Simulation summary

Formula	Case	Functional	Remark	E_ads of the molecule (negative = bound) [eV]
amorphous SiO2 with 4.1 OH per 100 Å² of surface	HfCl4 adsorbed on a full inhibitor layer of 2,2,6,6-tetramethyl-3,5-heptanedione (enol) (bound by Hthd + OH* → C11H19O2* + H2O; 1.4 per nm²), supercell area of 1.45 nm²	ωB97M-V//r²SCAN+rVV10	not checked against measurements; one patch of a glass that a learned potential made; the reference layer relaxed to a lower form; the slab has a lower form	-1.13
β-Si3N4(0001) surface terminated with 6.0 OH nm⁻² and 6.0 NH nm⁻²	MoO2Cl2 adsorbed on a full inhibitor layer of bis(dimethylamino)dimethylsilane (bound by SiMe2(NMe2)2 + H* → SiC4H12N* + C2H7N; 2.0 per nm²), less one molecule per cell,, supercell area of 1.50 nm²	optB88-vdW//r²SCAN+rVV10	not checked against measurements; the slab has a lower form	-0.98
clean W(110)	Mo(CO)6 adsorbed on a full inhibitor layer of trichloro(propyl)silane (bound by Si(nPr)Cl3 → SiC3H7* + 3 Cl*; 1.3 per nm²), less one molecule per cell,, supercell area of 1.48 nm²	rev-vdW-DF2//r²SCAN+rVV10	not checked against measurements; the adsorbed molecule has taken so much charge that it has all but reacted	-4.89
amorphous HfO2 with 6.7 OH per nm²	tetrakis(dimethylamido)hafnium adsorbed on a full inhibitor layer of pivalic acid (bound by tBuCOOH + OH* → C5H9O2* + H2O; 3.3 per nm²), less one molecule per cell,, 1.19 nm² cell	r²SCAN+rVV10	not checked against measurements; one patch of a glass that a learned potential made	-1.05
amorphous Ta2O5 with 4.7 OH per nm²	tricarbonyl(trimethylenemethane)ruthenium adsorbed on a full inhibitor layer of aniline (bound by aniline + OH* → C6H6N* + H2O; 3.9 per nm²), less one molecule per cell,, 1.27 nm² cell	optB88-vdW//r²SCAN+rVV10	not checked against measurements; one patch of a glass that a learned potential made; the slab has a lower form	-0.77
clean Ru(0001)	tetrakis(dimethylamido)hafnium adsorbed on a full inhibitor layer of hexafluoroacetylacetone (enol) (bound by Hhfac → C5HO2F6* + ½ H2; 2.5 per nm²), less one molecule per cell,, supercell area of 1.57 nm²	optB88-vdW//r²SCAN+rVV10	not checked against measurements	-1.70
amorphous WO3 slab with a surface OH density of 4.1 per nm², modeling the native oxide on tungsten	acetic acid adsorbed, supercell area of 1.46 nm²	r²SCAN+rVV10	not checked against measurements; one patch of a glass that a learned potential made	-1.14
bare Mo(110)	tetrakis(dimethylamido)molybdenum adsorbed on a full inhibitor layer of acetylacetone (enol) (bound by Hacac → C5H7O2* + ½ H2; 3.3 per nm²), less one molecule per cell,, 1.54 nm² cell	optB88-vdW//r²SCAN+rVV10	not checked against measurements	-1.13
clean (100) surface of TiN	tricarbonyl(trimethylenemethane)ruthenium adsorbed on a full inhibitor layer of hexafluoroacetylacetone (enol) (bound by Hhfac → C5HO2F6* + ½ H2; 2.8 per nm²), less one molecule per cell,, supercell area of 1.78 nm²	rev-vdW-DF2//r²SCAN+rVV10	not checked against measurements; its electronic state is in doubt	-0.42
clean Co(0001)	HfCl4 adsorbed on a full inhibitor layer of bis(dimethylamino)dimethylsilane (bound by SiMe2(NMe2)2 → SiC6H17N2* + ½ H2; 0.7 per nm²), supercell area of 1.47 nm²	optB88-vdW//r²SCAN+rVV10	not checked against measurements	-2.10
clean Cu(111)	tetraisopropoxohafnium adsorbed, supercell area of 1.48 nm²	optB88-vdW//r²SCAN+rVV10	not checked against measurements	-1.70
amorphous Al2O3 with 7.2 OH per 100 Å² of surface	HfCl4 adsorbed on a full inhibitor layer of bis(dimethylamino)dimethylsilane (bound by SiMe2(NMe2)2 + H* → SiC4H12N* + C2H7N; 1.8 per nm²), less one molecule per cell,, supercell area of 1.11 nm²	HSE06-D3(BJ)//r²SCAN+rVV10	not checked against measurements; includes a rearrangement of the surface; one patch of a glass that a learned potential made; the slab has a lower form	-2.85
clean C54-TiSi2(001)	tetrakis(dimethylamido)hafnium adsorbed on a full inhibitor layer of butylphosphonic acid (bound by BuPO3H2 → PC4H10O3* + H*; 3.8 per nm²), less one molecule per cell,, supercell area of 1.57 nm²	optB88-vdW//r²SCAN+rVV10	not checked against measurements; the slab has a lower form	-1.26
Si(100)-(2×1), with one Cl on each dimer atom	(tert-butyl)phosphine adsorbed, 1.18 nm² cell	HSE06-D3(BJ)//r²SCAN+rVV10	not checked against measurements	-0.32
hydroxylated monoclinic ZrO2(-111) facet bearing 4.5 bridging OH groups per square nanometer	H2O adsorbed on a full inhibitor layer of butanethiol (bound by BuSH + OH* → C4H9S* + H2O; 3.0 per nm²), supercell area of 1.33 nm²	ωB97M-V//r²SCAN+rVV10	r2SCAN+rVV10 missed its lab check on layers' densities and losses	-0.92